First-principles data

formula & space group & method & m$_{h}$* (harmonic average over directions) [m_e] \\
\hline
LiBiSn$_{2}$O$_{6}$ & R3 & GGA-PBEsol & 1.676 \\